Calculated properties

Calculations on rutile TiO2 with 1 Ba for Ti and 2 F for O in 16 formula units (lowest arrangement found, stress-free, space group P1, the ideal rutile cell's axes a ≤ b) with PBEsol (remark: the same calculation in r2SCAN+rVV10 missed its lab check; the rutile cell is partly reconstructed; the rutile cell can't hold a distortion that may lower it; the cell is polar, so this may be a frozen ferroelectric's response; undoped rutile TiO2 comes out much too soft) yield a soft phonon frequency for polarization along a of 54 1/cm, a soft-mode frequency (E ∥ b) of 73 1/cm, a wavenumber of the soft transverse optical phonon polarised along c of 73 1/cm, a soft-mode fraction of the ionic dielectric tensor component ε_ion,aa of 0.14, a soft-mode fraction of the ionic dielectric constant along b of 0.11 and a ratio of the soft-mode dielectric strength to the ionic permittivity along c of 0.33.
With HISS, we obtain for a near-interface interstitial H atom in the pseudomorphic Al0.25Ga0.75As-on-GaAs(001) stack (5.6 Å into the Al0.25Ga0.75As from interface 1, bonded to 1 As + 1 Ga at charge +1, bonded to 1 Al at charge -1, Fermi level at the VBM of GaAs, against H2 molecules) (remark: one site in one model; not checked against measurements) an E_f (q = +1) of 0.67 eV, an E_f (q = 0) of 2.04 eV and an E_f (q = -1) of 2.46 eV.
With a collision-limit estimate on ωB97M(2)//PBE0-D3(BJ), we obtain for the gas-phase reaction [Sc(OMe)3]2 → 2 Sc(OMe)3 (remark: not checked against measurements) an upper bound on log10(k∞/s⁻¹) at 200 °C of -8.4, an upper bound on log10(k∞/s⁻¹) at 300 °C of -3.3 and an upper bound on log10(k∞/s⁻¹) at 400 °C of 0.3.
Calculations on Be_Ta in B-tantala [C2/c, No. 15] with DD-RSH-CAM yield an ε(3+/2+) − E_v of 1.74 eV, an E_c − ε(3+/2+) of 3.91 eV, an ε(2+/0) − E_v of 1.96 eV and an E_c − ε(2+/0) of 3.69 eV.
Calculations on the reaction O-H* + HfCl4 → O-HfCl3* + HCl (first ligand exchange) on hydroxylated α-Al2O3(0001), with 5.1 terminal OH and 5.1 bridging OH per nm² (1.37 nm² cell) with RPBE//r2SCAN+rVV10 (remark: r2SCAN+rVV10 missed its lab check on barriers; a higher saddle may lie on the way) yield a barrier height measured from the separated reactants of 2.09 eV and a ΔE‡_rev (adsorbed products → TS) of 0.08 eV.
With optB88-vdW on rev-vdW-DF2 geometries, we obtain for an ordered monolayer of the phosphonic acid C12H27O3P (R-PO(OH)2 → RPO3H* + ½ H2, R = dodecyl) on unmodified copper (111) (grafting density 5.21 molecules/nm², 2 per simulation cell) (remark: not checked against measurements) a ΔE_rxn per molecule (vs uncoated surface + gas, negative if favourable) of -2.79 eV.
Calculations on tetragonal (P42/nmc) Hf0.5Zr0.5O2 with Ba on 3.12% of the cation sites and compensating vacancies on 1.56% of the O sites (clamped to the polar phase's (111) plane at 0% biaxial strain, in its own lowest orientation, one quasi-random Zr16Hf15BaO63 cell) with r2SCAN+rVV10 (remark: the tetragonal cell is distorted, and is tetragonal only on average) yield an average volume per cation of 33.77 Å^3 and a mean biaxial stress (tension positive) of 0.8 GPa.
Calculations on the gas-phase dissociation ReOF5 → ReF5 + O with ωB97M-V//ωB97X-D3(BJ) (remark: not checked against measurements) yield an energy required to break the bond at T = 0 K of 4.58 eV.
With r2SCAN, we obtain for an O atom (bonded to 2 In, 1 Ga and 1 Zn; 2.78 Å from the defect) at an O vacancy holding one H (charge +1; as H on metal; the missing O was bonded to 3 In and 1 Zn; nearest metals In at 2.1 Å, In at 2.1 Å, In at 2.5 Å, Zn at 2.7 Å and Ga at 3.1 Å) in a-InGaZnO4 model prepared by cooling at 3 K/ps (remark: such values missed their lab check; a learned potential made the glass) a C_Q(¹⁷O) of -1.84 MHz and an asymmetry parameter of the nuclear quadrupole interaction of 0.32.
Calculations on the reaction Si(nPr)(OMe)3 → Si(nPr)(OMe)2* + OMe* (Si(nPr)(OMe)3 = trimethoxy(propyl)silane) on non-crystalline TiO2 with 4.1 surface OH groups per square nanometer (supercell area of 1.46 nm²) with r2SCAN+rVV10 (remark: one patch of a glass that a learned potential made) yield a Bader atomic charge of the Ti atom taking part in the reaction, at the transition state of 2.37 e and a Bader atomic charge of the Si atom taking part in the reaction, at the transition state of 3.22 e.
Calculations on the fifth intermediate in the aqueous cleavage of the Si-N bond of Si(NH2)2F-NHSiH3 (a cluster model of silicon nitride) by H3PO4 (4 further explicit waters, etchant at 1 mol/L, associative path; at this point: adduct) with ωB97M-V/SMD//B3LYP-D4 yield a Wiberg index of the scissile Si–N bond to the leaving group of 0.46, an IAO charge on the central Si atom of 1.81 e and an IAO charge on the leaving N of -0.92 e.
With B3LYP-D4/C-PCM, we obtain for the first intermediate in the aqueous cleavage of the Si-Ge bond of SiH2(OH)-Ge(SiH3)3 (a cluster model of SiGe) by F⁻ (3 further explicit waters, etchant at 1 mol/L, associative path; at this point: adduct) a Si(central)–Ge(leaving) bond length of 2.599 angstrom, a length of the new Si-F bond of 1.768 angstrom and a bond angle between the newly attached and departing groups of 178 degrees.